Calculated properties

| Crystal | Space group | Functional | Thermoelectric power of the undoped crystal at 900 K [μV K⁻¹] |
|---|---|---|---|
| AuIrSe2 | R-3m | HSE06 + spin-orbit coupling | -477 |